Calculated properties

At the DFT (LDA) level, HfMoZrCN2 (space group Cmcm) (remark: doubtful: it includes the strain energy of another functional's geometry) shows an energy relative to the composition-weighted average of Hf2ZrCN2 and Mo2ZrCN2 in their I4/mmm forms of -3.618 meV/atom.

At the DFT-r2SCAN level, orthorhombic Hf3MoZr2C2N4 (space group Amm2, No. 38) (remark: doubtful: the cell and its end members may not have kept one structure) shows an energy relative to the composition-weighted average of Hf2ZrCN2 and Mo2ZrCN2 in their I4/mmm forms of -20.83 meV/atom.

At the DFT-PBEsol level, HfMo3Zr2C2N4 (space group Amm2) (remark: doubtful: the cell and its end members may not have kept one structure) shows an energy relative to the composition-weighted average of Hf2ZrCN2 and Mo2ZrCN2 in their I4/mmm forms of -4.392 meV/atom.